According to MACE-MPA-0 (machine-learned potential), orthorhombic Ni2FeMo (Pmmm, orthorhombic) ((001) in-plane biaxial strain of +2%) has an average volume per atom of 12.6 Å^3/atom.